Calculations on the electron-induced heterolytic cleavage XeF$_{2}$ → XeF⁺ + F⁻ in the gas phase with B2GP-PLYP-D3(BJ)//ωB97X-D3(BJ) (remark: not checked against measurements) yield an E$_{th}$ (thermochemical, 0 K) of 9.43 eV.

Calculations on the oxo-transfer reaction Ru(C$_{6}$H$_{6}$) + N$_{2}$O → RuO(C$_{6}$H$_{6}$) + N$_{2}$ in the gas phase with PBE0-D3(BJ)//ωB97X-D3(BJ) (ωB97X-V for some structures) (remark: the same calculation in ωB97M-V missed its lab check on activation energies; DFT didn't confirm the whole path) yield a H(TS) − H(separated reactants) at 298 K for triplet step 2 of 2 of -58.3 kJ/mol.